{"formula": "sellaite (MgF2)", "case": "Mg-site Sr", "xc": "r²SCAN with HSE06 band edges", "only stable charge [e]": 0.00}
{"formula": "Ga3AlP4", "sg": "P-43m", "case": "P-site N, alloy with ordered site occupancies", "xc": "HSE06", "only stable charge [e]": 0.00}
{"formula": "InAl3As4", "sg": "P-43m", "case": "In-site Er, alloy with ordered site occupancies", "xc": "r²SCAN with HSE06 band edges", "only stable charge [e]": 0.00}
{"formula": "cubic Sc2O3", "sg": "Ia-3", "case": "Er on Sc's site, on the 24d site with 6 O neighbours at a mean 2.12 Å", "xc": "HSE06", "remark": "a further charge may be stable", "only stable charge [e]": 0.00}
{"formula": "Ga7AlAs8", "sg": "F-43m", "case": "Al-site Sc, alloy with ordered site occupancies", "xc": "r²SCAN with HSE06 band edges", "only stable charge [e]": 0.00}
{"formula": "Ge4Se3S", "sg": "P-1", "case": "Ca on Ge's site, an ordered alloy, on the 2i site with 1 S + 2 Se neighbours at a mean 2.53 Å", "xc": "DD-RSH-CAM", "only stable charge [e]": 0.00}
{"formula": "CdTe", "case": "Cd-site Ba", "xc": "HSE06", "only stable charge [e]": 0.00}
{"formula": "antiferroelectric PbZrO3", "case": "Pb-site Na, 4h Wyckoff site, 8 O neighbours, mean distance 2.73 Å", "xc": "r²SCAN with HSE06 band edges", "remark": "a further charge may be stable; this method missed its lab check", "only stable charge [e]": -1}